First-principles data

At the r²SCAN+rVV10 level, Sr2AgAu4Sb3 (#115) shows an interband ε2 (3 eV) of 15 and an interband ε2 (5 eV) of 6.0.
According to DFT (r2SCAN), LaCu3Ga2 (#65) has an interband ε2 (0.5 eV) of 46, an interband ε2 (0.75 eV) of 38, an interband ε2 (1 eV) of 24, an interband ε2 (1.25 eV) of 22, an interband ε2 (1.5 eV) of 22 and an interband ε2 (2 eV) of 19.
According to DFT (r2SCAN), Y6SbP2S3 (C2/m) has an interband ε2 (0.5 eV) of 46, an interband ε2 (0.75 eV) of 13, an interband ε2 (1 eV) of 4.9, an interband ε2 (1.25 eV) of 2.8, an interband ε2 (1.5 eV) of 2.0 and an interband ε2 (2 eV) of 2.5.
According to DFT (r2SCAN), Ba3Pd2Ag4 (#12) has an interband ε2 (0.5 eV) of 5.2, an interband ε2 (0.75 eV) of 6.9, an interband ε2 (1 eV) of 13, an interband ε2 (1.25 eV) of 18, an interband ε2 (1.5 eV) of 16 and an interband ε2 (2 eV) of 12.
According to DFT (r2SCAN), ZrVFe (#74) has an interband ε2 (3 eV) of 19 and an interband ε2 (5 eV) of 10.
According to DFT (r2SCAN), HfRu3Al2 (#123) has an interband ε2 (3 eV) of 18 and an interband ε2 (5 eV) of 11.
At the DFT (r2SCAN) level, La3Ir2In3 (P-62m) shows an interband ε2 (3 eV) of 15 and an interband ε2 (5 eV) of 7.8.
According to DFT (r2SCAN), SrMg2In3 (Cmcm) has an interband ε2 (3 eV) of 9.9 and an interband ε2 (5 eV) of 3.0.
At the DFT (r2SCAN) level, V4C3As (#194) shows an interband ε2 (0.5 eV) of 67, an interband ε2 (0.75 eV) of 61, an interband ε2 (1 eV) of 64, an interband ε2 (1.25 eV) of 54, an interband ε2 (1.5 eV) of 33 and an interband ε2 (2 eV) of 21.
At the r²SCAN+rVV10 level, LaY3Sb4 (Cmmm) shows an interband ε2 (3 eV) of 11 and an interband ε2 (5 eV) of 10.
According to r²SCAN+rVV10, SrVP (#129) has an interband ε2 (0.5 eV) of 44, an interband ε2 (0.75 eV) of 18, an interband ε2 (1 eV) of 15, an interband ε2 (1.25 eV) of 16, an interband ε2 (1.5 eV) of 10 and an interband ε2 (2 eV) of 12.
According to DFT (r2SCAN), CsCl-type IrGa (Pm-3m) has an interband ε2 (0.5 eV) of 20, an interband ε2 (0.75 eV) of 26, an interband ε2 (1 eV) of 25, an interband ε2 (1.25 eV) of 24, an interband ε2 (1.5 eV) of 21 and an interband ε2 (2 eV) of 16.
According to DFT (r2SCAN), Nb2Fe3Zn (#194) has an interband ε2 (3 eV) of 18 and an interband ε2 (5 eV) of 8.3.
At the r²SCAN+rVV10 level, AgCuPSe4 (#82) shows an interband ε2 (0.5 eV) of 9.9, an interband ε2 (0.75 eV) of 4.1, an interband ε2 (1 eV) of 4.9, an interband ε2 (1.25 eV) of 2.7, an interband ε2 (1.5 eV) of 1.9 and an interband ε2 (2 eV) of 1.2.
At the DFT (r2SCAN) level, Li3Mg13 (#38) shows an interband ε2 (3 eV) of 2.6 and an interband ε2 (5 eV) of 0.57.
According to DFT (r2SCAN), Zr4NbTe4 (#87) has an interband ε2 (0.5 eV) of 52, an interband ε2 (0.75 eV) of 37, an interband ε2 (1 eV) of 29, an interband ε2 (1.25 eV) of 25, an interband ε2 (1.5 eV) of 24 and an interband ε2 (2 eV) of 13.
According to r²SCAN+rVV10, Sr2Pd3Bi4 (#69) has an interband ε2 (3 eV) of 12 and an interband ε2 (5 eV) of 7.1.
At the DFT (r2SCAN) level, La2Ni12P7 (#174) shows an interband ε2 (0.5 eV) of 93, an interband ε2 (0.75 eV) of 48, an interband ε2 (1 eV) of 43, an interband ε2 (1.25 eV) of 26, an interband ε2 (1.5 eV) of 21 and an interband ε2 (2 eV) of 13.
At the DFT (r2SCAN) level, Sc6CuAu5 (#65) shows an interband ε2 (0.5 eV) of 84, an interband ε2 (0.75 eV) of 32, an interband ε2 (1 eV) of 13, an interband ε2 (1.25 eV) of 7.5, an interband ε2 (1.5 eV) of 6.8 and an interband ε2 (2 eV) of 5.6.
According to r²SCAN+rVV10, SrBi5 (#65) has an interband ε2 (3 eV) of 11 and an interband ε2 (5 eV) of 4.4.
According to DFT (r2SCAN), Sr2MgAl2 (#71) has an interband ε2 (3 eV) of 6.8 and an interband ε2 (5 eV) of 3.3.
According to DFT (r2SCAN), LaCuAl11 (C2/m) has an interband ε2 (3 eV) of 13 and an interband ε2 (5 eV) of 4.2.
At the DFT (r2SCAN) level, VMoGaC (P-6m2) shows an interband ε2 (3 eV) of 17 and an interband ε2 (5 eV) of 12.
At the DFT (r2SCAN) level, CaCuAgGe2 (#119) shows an interband ε2 (3 eV) of 13 and an interband ε2 (5 eV) of 7.0.
At the DFT (r2SCAN) level, MoCoP2 (#194) shows an interband ε2 (0.5 eV) of 2.2, an interband ε2 (0.75 eV) of 10, an interband ε2 (1 eV) of 21, an interband ε2 (1.25 eV) of 21, an interband ε2 (1.5 eV) of 25 and an interband ε2 (2 eV) of 19.
According to DFT (r2SCAN), Sc2CoPd (#123) has an interband ε2 (3 eV) of 10 and an interband ε2 (5 eV) of 7.8.
At the DFT (r2SCAN) level, Ca3Ga2GeSi (#44) shows an interband ε2 (0.5 eV) of 5.9, an interband ε2 (0.75 eV) of 5.1, an interband ε2 (1 eV) of 12, an interband ε2 (1.25 eV) of 13, an interband ε2 (1.5 eV) of 7.4 and an interband ε2 (2 eV) of 13.
According to DFT (r2SCAN), MgAu5Ga (P4/mmm) has an interband ε2 (0.5 eV) of 53, an interband ε2 (0.75 eV) of 33, an interband ε2 (1 eV) of 29, an interband ε2 (1.25 eV) of 18, an interband ε2 (1.5 eV) of 12 and an interband ε2 (2 eV) of 7.6.
At the DFT (r2SCAN) level, ScIr2Si4 (#62) shows an interband ε2 (3 eV) of 16 and an interband ε2 (5 eV) of 9.8.
According to DFT (r2SCAN), Sc6SiBi2 (#189) has an interband ε2 (0.5 eV) of 35, an interband ε2 (0.75 eV) of 24, an interband ε2 (1 eV) of 19, an interband ε2 (1.25 eV) of 16, an interband ε2 (1.5 eV) of 17 and an interband ε2 (2 eV) of 14.
At the DFT (r2SCAN) level, DyPtSn (#189) shows an interband ε2 (3 eV) of 18 and an interband ε2 (5 eV) of 8.4.
According to DFT (r2SCAN), Zr3InN (#12) has an interband ε2 (0.5 eV) of 42, an interband ε2 (0.75 eV) of 36, an interband ε2 (1 eV) of 31, an interband ε2 (1.25 eV) of 28, an interband ε2 (1.5 eV) of 25 and an interband ε2 (2 eV) of 23.